First-principles data

Cu2RhIrMo4 in P4/mmm by PET-OMat-S (machine-learned potential) -> cell volume per atom 14 A^3/atom
C9H11NO3 in P1 by HSE06+D3(BJ) -> calculated band gap 4.7 eV
C14H14Cl2ZnN2O in P-1, on the lattice of C14H14Cl2HgN2O by r²SCAN+D3(BJ) -> calculated band gap 2.1 eV
Sn2Ni2TaY in R3m by MACE-MPA-0 (machine-learned potential) -> incompressibility 114 GPa
Fe3In in Pm-3n by v2-sregTM -> DOS near EF (about ±0.2 eV) 0.569 states/eV per atom, spin polarization around the Fermi energy -26.54 %, largest local spin magnetic moment μ_spin 2.573 μ_B
C2I4O2Pt2 in C2/c, ε_biax = -1.6% in the (010) plane by r²SCAN+D3(BJ) (remark: doubtful) -> electron effective mass m* 2.11 m0
AgNaI6 in P-1, ε_biax = +0.75% in the (001) plane by HSE -> lattice parameter a 4.773 angstrom, b 7.739 angstrom, unit-cell edge length c 10.33 angstrom, density 3.952 g/cm^3, average distance from each atom to its closest neighbor 2.765 angstrom, shortest I–X distance (X in the first shell) 2.689 angstrom
Cd4S2SeTe in P3m1, -2% uniaxial strain along [0001] by AM05 -> energy relative to the unstrained structure 2.020 meV per atom, uniaxial normal stress (compression negative) -1.124 GPa
La3MgS in Pmmm by MS0 -> formation energy per atom -0.8 eV atom⁻¹
Al5Rh in P4/mmm by r²SCAN -> calculated band gap 0.0 eV
ScAl2Ga2N5 in I-4m2, +1% biaxial strain in the (001) plane, other dimensions held by GGA-PBEsol -> energy relative to the unstrained structure 2.689 meV per atom, avg. in-plane stress (+ = tension) 3.847 GPa
Sc8C2N2Se3S in C2/m, -3% biaxial strain in the (001) plane by SevenNet-l3i5 (machine-learned potential) -> energy relative to the unstrained structure 20.56 meV per atom, avg. in-plane stress (+ = tension) -7.265 GPa